Simulation summary

- Ti2CN(001) surface (space group Pmmn), 18.1 Å film: PBE work function 3.8 eV